At the r2SCAN level, a (001)-oriented surface of monoclinic Fe2Pt2Ni5 in C2/m (6.2 Å film) shows a net magnetization of 1.2 μ_B/atom.